Calculated properties

InBi in P4/nmm by r2SCAN -> resistivity at 300 K of a square wire 8 nm wide in r2SCAN 65.6 μΩ cm
Pt3Ga2 in R-3 by r2SCAN -> resistivity at 300 K of a square wire 8 nm wide in r2SCAN 48.6 μΩ cm